rMS-RPBEl run on MnVFeSi (Pmm2), 2 + 2 superlattice finished: magnetic moment = 1.03 Bohr magnetons per atom
MS-B86bl run on KDyO2 (#166) finished: magnetic moment = 1.25 Bohr magnetons per atom